Simulation summary

When Ge2As2Te5 (space group P-3m1) is calculated with rev-vdW-DF2 (remark: doubtful: the k-points may have missed a band edge, or a crossing of bands), the hole mass (harmonic mean over directions) is 0.070 m_e.
When La2FeAlO6 (space group P4/mmm) is calculated with MACE-MPA-0 (machine-learned potential), the lowest optical phonon at the zone centre (negative if imaginary) is 47.78 cm⁻¹.